DFT results

PET-OMat-S (machine-learned potential) predicts that stishovite (silica) has an energy relative to the P1 structure of 152.8 meV/atom.